First-principles data

Task: estimate the r2SCAN+rVV10 result for a Sn monomer on Mo(211) (remark: the slab's magnetism may be an artefact).
Answer: energy change for site exchange with a surface atom 1.071 eV